DFT results

Q: What does DFT (LDA) give for S_O (next to 1 Cd and 5 Mg) in Mg3CdO4 in Cmmm, #65 (substitution level 1/16) (remark: doubtful: it includes the strain energy of another functional's geometry)?
A: The substitution energy is 4.3 eV.

Task: estimate the DFT-HSE06 result for Rh6B2Sn3Bi2 in P-62m, #189.
Answer: density of states N(E) averaged over approximately E_F ± 0.4 eV 0.332 states/eV per atom

Task: estimate the DFT-r2SCAN result for Hf4SbAs2P(11-20) in P-6m2, #187 (thickness t = 5.6 Å).
Answer: γ_surf 1.5 J m⁻²

Task: estimate the DFT-PBEsol result for Ru2CoNiGe4 in Cm.
Answer: density of states N(E) averaged over approximately E_F ± 0.2 eV 0.487 states/eV per atom, Voigt–Reuss–Hill shear modulus 71.15 GPa, Young's modulus E in the Hill approximation 188.4 GPa, polycrystalline Poisson's ratio ν (Hill average) 0.324, longitudinal sound velocity v_l (polycrystalline) 5.483 km/s and aggregate shear-wave velocity V_S 2.798 km/s

Task: estimate the DFT (LDA) result for a sheet of Ca2HgBr6 in C2/m (1 layer) (remark: doubtful: it includes the strain energy of another functional's geometry).
Answer: formation energy -1.8 eV atom⁻¹

Task: estimate the r2SCAN+SOC result for TiVMo2N4(11-20) in P3m1, #156 (thickness t = 4.2 Å) (remark: doubtful: it includes the strain energy of another functional's geometry).
Answer: γ_surf 2.6 J m⁻²

Task: estimate the DFT-r2SCAN result for Ge_As in Rb2NaAs in P63/mmc, #194 (substitution level 1/8).
Answer: cell spin magnetic moment 1.007 μB

Q: What does mBEEF give for the (100) surface of Ba5Mg in C2/m (13.6 Å film) (remark: doubtful: it includes the strain energy of another functional's geometry)?
A: The γ_surf is 0.3 J m⁻².